atomic I adsorbed on Al-terminated Al3Ti(110) by detailed balance with unit sticking on optB88-vdW//rev-vdW-DF2 (remark: the same calculation in rev-vdW-DF2 missed its lab check on binding energies) -> log10 of the desorption rate constant in s⁻¹ (200 °C) -14.7, log10 of the desorption rate constant in s⁻¹ (300 °C) -9.8, log10 of the desorption rate constant in s⁻¹ (400 °C) -6.3
BHF2 adsorbed on Ir(211) by detailed balance with unit sticking on r2SCAN+rVV10//rev-vdW-DF2 (remark: the same calculation in rev-vdW-DF2 missed its lab check on binding energies; some starts fell apart, so it may be short-lived) -> log10 of the desorption rate constant in s⁻¹ (200 °C) 11.5, log10 of the desorption rate constant in s⁻¹ (300 °C) 12.0, log10 of the desorption rate constant in s⁻¹ (400 °C) 12.2
Al/Ni-terminated NiAl(110) with adsorbed CH₂NH by detailed balance with unit sticking on rev-vdW-DF2 (remark: this method missed its lab check on binding energies) -> log10 of the desorption rate constant in s⁻¹ (200 °C) 6.0, log10 of the desorption rate constant in s⁻¹ (300 °C) 8.0, log10 of the desorption rate constant in s⁻¹ (400 °C) 9.4
TaF₅* on Al-terminated Al₃Ta(110) by detailed balance with unit sticking on RPBE//rev-vdW-DF2 (remark: the same calculation in rev-vdW-DF2 missed its lab check on binding energies) -> log10 of the desorption rate constant in s⁻¹ (200 °C) 9.5, log10 of the desorption rate constant in s⁻¹ (300 °C) 11.0, log10 of the desorption rate constant in s⁻¹ (400 °C) 12.0